Computed values

Formula & System & Theory & Remark & (+3/+2) defect level above EV of β-Ga2O3 [eV] \\
\hline
V_O + S near the interface of amorphous Al2O3 on beta-Ga2O3(-201) & in the amorphous Al2O3, 1.1 Å away from interface 1 & r2SCAN & one site in one model; one charge is only metastable; the glass itself may hold the carrier; includes a wider rearrangement of the stack; the same calculation in HSE06 missed its lab check & 0.20 \\